First-principles data

CaHf2Ir2 in I4/mmm, (100) surface, 4.4 Å film by HSE06 => calculated bandgap energy 0.00 eV
orthorhombic As<sub>2</sub>Cd (010) in Pna2<sub>1</sub>, 8.5 Å thick by PBEsol+D3(BJ) => calculated bandgap energy 0.00 eV [experimental value: bulk As2Cd (I4122): band gap = 1.0 eV (approximate value, crystalline)]
monoclinic Ca<sub>2</sub>N<sub>2</sub>S (010) in C2/c, 3.9 Å thick by TM => calculated bandgap energy 0.17 eV
BaThSb2 in R-3m, (11-20) surface, 9.2 Å film by HSE06 => calculated bandgap energy 0.88 eV
tetragonal Ge<sub>3</sub>LaOs in I4mm by HSE06 => calculated bandgap energy 0.00 eV
orthorhombic MgSb<sub>2</sub>Sn<sub>2</sub> (010) in Cmc2<sub>1</sub>, 8.6 Å thick by HSE03 => calculated bandgap energy 0.26 eV
orthorhombic ordered MoS<sub>1.5</sub>Te<sub>0.5</sub> in Pmc2<sub>1</sub>, ultrathin sheet, 1-layer slab by sX-LDA => calculated bandgap energy 1.66 eV
triclinic Al<sub>10</sub>As<sub>5</sub>Bi<sub>3</sub>In<sub>2</sub>P<sub>4</sub> in P1 by HSE06 => calculated bandgap energy 1.48 eV
cubic AlNiPdRh (110) in F-43m, 4.2 Å thick by HSE06 => calculated bandgap energy 0.00 eV
orthorhombic Au<sub>2</sub>K<sub>2</sub>Te<sub>4</sub>Zr in C222 by PBEsol => calculated bandgap energy 0.91 eV
orthorhombic ordered Sb<sub>2</sub>Se<sub>1.5</sub>Te<sub>1.5</sub> (010) in Immm, 9.1 Å thick by HSEsol => calculated bandgap energy 0.00 eV [experimental value: bulk Sb2Se1.5Te1.5 (alloy): optical gap = 0.09 eV (optical properties)]
V8Mo in I4/mmm, (100) surface, 13.4 Å film by HSE06 => calculated bandgap energy 0.00 eV